Computed values

vdW-DF2 gives tetragonal SrSnO3 in I4/mcm (-2.4% uniaxial strain along [110]) a calculated band gap of 1.93 eV. When unstrained SrSnO3 (Pnma) is measured, the band gap is 4.0 eV (approximate value).
revTPSS gives cubic AlCr4W in F-43m, #216 a volume of 12.4 A^3/atom.
LDA predicts that tetragonal CuAgPS4 in I-4, #82 (remark: doubtful: it includes the strain energy of another functional's geometry) has a ΔE_f of -0.23 eV per atom.
HSE06 gives monoclinic AlMgCsP2 in C2/m, #12 a calculated minimum direct band gap of 2.383 eV.